DFT results

At the PET-OMat-S (machine-learned potential) level, beryllium cobalt silicide (BeCo2Si) in P4/mmm, No. 123 shows an elastic stiffness c44 of 138.9 GPa, a Hill-averaged Poisson ratio of 0.280, a vL (polycrystal) of 7.386 km s⁻¹, a S-wave velocity of the polycrystalline material of 4.083 km s⁻¹ and a Debye temperature from elastic constants of 636.7 K.